Computed values

Calculations on SrCoCuGe2 (I-4m2) with MACE-MPA-0 (machine-learned potential) yield a formation energy per atom of -0.3 eV per atom.
With r²SCAN, we obtain for TiPt2Al4 (#166) (under biaxial strain of -1.5% in the (11-20) plane) an average volume per atom of 16 Å³ per atom.
With DD-r²SCANH, we obtain for CdS (cadmium sulfide) (#136) a computed bandgap energy of 2.7 eV. In the lab, CdS (phase not stated) shows a band gap of 2.42 eV (direct, bulk).
Calculations on K2OsBr6 (potassium hexabromoosmate) (#225) with LDA yield a mean density of states in a window of roughly ±0.2 eV centred on EF of 0.598 states/eV per atom, a spin polarization near the Fermi level of -81.97 % and a highest spin moment of any atom of 1.367 μB.
With PBEsol, we obtain for Ti2RuNiAs2 (#122) a directionally averaged hole effective mass (harmonic mean) of 0.656 m₀.
Calculations on TaCr2Co5 (#65) with r²SCAN+rVV10 yield a formation energy per atom of 0.3 eV per atom.
Calculations on Hf4Ni4BiSb3 (#42) with HSE06+D3(BJ) yield a mean density of states in a window of roughly ±0.4 eV centred on EF of 0.422 states/eV per atom.
Calculations on Fe3Si2 (#166) with OFR2 yield a magnetic moment of 1.0 μ_B/atom.
With r²SCAN+rVV10, we obtain for Ni4AgPdSn8 (C2/m) (-3% biaxial strain in the (001) plane) a mean density of states in a window of roughly ±0.4 eV centred on EF of 0.315 states/eV per atom and a ⟨σ∥⟩ (tension positive) of -5.537 GPa.
With PET-OMAD-S (machine-learned potential), we obtain for BaPt3Cu2 (#191) a formation energy per atom of -0.4 eV per atom.
Calculations on KPuCO5 (#194) with HSE06 yield a highest spin moment of any atom of 3.257 μB.
With r²SCAN, we obtain for BaAu2VSe4 (#23) (ferromagnetically ordered) a magnetic moment of 0.1 μ_B/atom.